trigonal Ti5VC3N3 in P3m1 by PET-MAD-S 1.6 (machine-learned potential) -> single-crystal elastic constant C44 197.5 GPa, polycrystalline Poisson's ratio ν (Hill average) 0.233, polycrystalline longitudinal sound velocity 9.777 km/s, polycrystalline transverse sound velocity 5.772 km/s, elastic Debye temperature θ_D 893.4 K
LaCu2B2C in I4/mmm by PET-MAD-S 1.6 (machine-learned potential) -> single-crystal elastic constant C44 57.76 GPa, polycrystalline Poisson's ratio ν (Hill average) 0.322, polycrystalline longitudinal sound velocity 5.482 km/s, polycrystalline transverse sound velocity 2.809 km/s, elastic Debye temperature θ_D 406.3 K
BaAgSn in P-6m2 by SevenNet-0 (machine-learned potential) (remark: doubtful: it relaxed to a cell whose proportions differ from the given one's by over 8%) -> single-crystal elastic constant C44 13.18 GPa, polycrystalline Poisson's ratio ν (Hill average) 0.314, polycrystalline longitudinal sound velocity 2.950 km/s, polycrystalline transverse sound velocity 1.536 km/s, elastic Debye temperature θ_D 158.8 K
rhombohedral GeBiSe3 in R-3 by rVV10 -> single-crystal elastic constant C44 12.51 GPa, polycrystalline Poisson's ratio ν (Hill average) 0.285
tetragonal IrNi2GaB in P4/mmm by PET-OMat-S (machine-learned potential) -> single-crystal elastic constant C44 22.74 GPa, polycrystalline Poisson's ratio ν (Hill average) 0.380
tetragonal CoAl5 in P4/mmm by EAM (force field) -> single-crystal elastic constant C44 38.94 GPa, polycrystalline Poisson's ratio ν (Hill average) 0.319, polycrystalline longitudinal sound velocity 6.087 km/s, polycrystalline transverse sound velocity 3.138 km/s, elastic Debye temperature θ_D 418.1 K
hexagonal MgPt2Zn3 in P6/mmm by PET-OMat-S (machine-learned potential) -> single-crystal elastic constant C44 43.02 GPa, polycrystalline Poisson's ratio ν (Hill average) 0.382, polycrystalline longitudinal sound velocity 3.827 km/s, polycrystalline transverse sound velocity 1.674 km/s, elastic Debye temperature θ_D 220.3 K
tetragonal NbAuAl2 in P4/mmm by PET-OMat-S (machine-learned potential) -> single-crystal elastic constant C44 72.85 GPa, polycrystalline Poisson's ratio ν (Hill average) 0.296, polycrystalline longitudinal sound velocity 5.097 km/s, polycrystalline transverse sound velocity 2.744 km/s, elastic Debye temperature θ_D 359.0 K
tetragonal CsMg4As3 in P4/mmm by PET-OMAD-S (machine-learned potential) -> single-crystal elastic constant C44 12.35 GPa, polycrystalline Poisson's ratio ν (Hill average) 0.234, polycrystalline longitudinal sound velocity 3.836 km/s, polycrystalline transverse sound velocity 2.260 km/s, elastic Debye temperature θ_D 251.0 K
tetragonal Mg4HgSeTe4 in I-4 by MACE-MPA-0 (machine-learned potential) -> single-crystal elastic constant C44 19.06 GPa, polycrystalline Poisson's ratio ν (Hill average) 0.327, polycrystalline longitudinal sound velocity 3.493 km/s, polycrystalline transverse sound velocity 1.769 km/s, elastic Debye temperature θ_D 183.4 K
tetragonal K3CdH5 in I4/mcm by MACE-MPA-0 (machine-learned potential) -> single-crystal elastic constant C44 13.52 GPa, polycrystalline Poisson's ratio ν (Hill average) 0.290, polycrystalline longitudinal sound velocity 4.149 km/s, polycrystalline transverse sound velocity 2.257 km/s, elastic Debye temperature θ_D 279.2 K
rhombohedral Cs2K2ZnBi2 in R-3m by SevenNet-0 (machine-learned potential) -> single-crystal elastic constant C44 1.02 GPa, polycrystalline Poisson's ratio ν (Hill average) 0.332, polycrystalline longitudinal sound velocity 1.630 km/s, polycrystalline transverse sound velocity 0.817 km/s, elastic Debye temperature θ_D 72.49 K
tetragonal AgHg2InTe4 in I-42m by GGA-PBEsol -> single-crystal elastic constant C44 20.56 GPa, polycrystalline Poisson's ratio ν (Hill average) 0.351, polycrystalline longitudinal sound velocity 2.992 km/s, polycrystalline transverse sound velocity 1.433 km/s, elastic Debye temperature θ_D 148.5 K
PbCdSnTe3 in P3m1 by PET-OMAD-S (machine-learned potential) -> single-crystal elastic constant C44 25.47 GPa, polycrystalline Poisson's ratio ν (Hill average) 0.318, polycrystalline longitudinal sound velocity 3.031 km/s, polycrystalline transverse sound velocity 1.565 km/s, elastic Debye temperature θ_D 167.3 K
hexagonal BaPt2Cu3 in P6/mmm by PET-OMat-S (machine-learned potential) -> single-crystal elastic constant C44 51.30 GPa, polycrystalline Poisson's ratio ν (Hill average) 0.321, polycrystalline longitudinal sound velocity 3.747 km/s, polycrystalline transverse sound velocity 1.922 km/s, elastic Debye temperature θ_D 242.8 K
AlLa2Y in P4mm by MACE-MPA-0 (machine-learned potential) -> single-crystal elastic constant C44 30.04 GPa, polycrystalline Poisson's ratio ν (Hill average) 0.266, polycrystalline longitudinal sound velocity 3.576 km/s, polycrystalline transverse sound velocity 2.019 km/s, elastic Debye temperature θ_D 213.7 K